{"compound": "NiZnGe", "space_group": "F-43m, #216", "system": "spin-orbit: if heavy", "method": "r2SCAN meta-GGA", "α²F-weighted log-average phonon energy from r2SCAN, including any correction for SOC [meV]": 14.0, "London magnetic penetration depth of the defect-free crystal (r2SCAN plus any SOC correction) [nm]": 29, "clean-limit coherence length (r2SCAN, with any SOC correction) [nm]": 1729, "product λ⟨ω²⟩ of EPC constant and mean square phonon frequency in r2SCAN, with any SOC correction [meV²]": 133}